Computed values

α-Al2O3 (space group #167), interstitial silicon, charge +2 by GGA-PBEsol -> d(Si–O) for the 3 closest O atoms 1.68 Å, longitudinal force constant ΦL(Si–O) for the 3 O atoms nearest to Si 19.5 eV/Å², nearest-neighbor Si–Al distance 2.21 Å, Si–Al stretching force constant for the nearest Al atom 18.0 eV/Å²